Calculated properties

| Formula | Symmetry | Case | Functional | Workfunction [eV] |
|---|---|---|---|---|
| Nb3Zn | P4/nmm | (001) surface | r2SCAN | 4.4 |